Computed values

crystal & system & theory & remark & ²⁹Si isotropic hf coupling (A$_{xx}$ + A$_{yy}$ + A$_{zz}$)/3 [MHz] & anisotropic HF interaction constant b for ²⁹Si (defined by A∥ = a + 2b) [MHz] \\
\hline
silicon-I & Re$_\text{Si}$, charge 0, spin 1/2, about D2d symmetry, nucleus: Si with 4 Si at 2.35 to 2.36 Å, 4.51 Å from the atom with the most spin, mean of 8 alike & HSE & a mean over unlike nuclei or directions; the isotropic part lacks core polarization & 1.03 & -0.20 \\